Task: estimate the vdW-DF2 result for HfCp2Cl2 adsorbed on bare W(110) (not dissociated, surface concentration 0.88E14 cm-2) (remark: at best metastable, as a reacted form is lower in r2SCAN+rVV10).
Answer: d_min(Cl_ads-W_surf) 2.66 angstrom